AlIn<sub>3</sub>O<sub>6</sub> [R-3, no. 148] by PBEsol → shear modulus (Hill average) 72.73 GPa, Young's modulus (Hill average) 191.1 GPa, elastic constant C11 288.4 GPa, elastic constant C12 116.6 GPa, elastic constant C13 123.0 GPa, elastic constant C33 239.4 GPa
Hf2LiIn [P4/mmm] by r2SCAN → density 10.11 g/cm³, mean distance to the nearest neighbour 2.901 Å, lattice constant a 3.367 Å, lattice constant c 6.936 Å, mean distance from the Li site to its 12 nearest neighbours 3.025 Å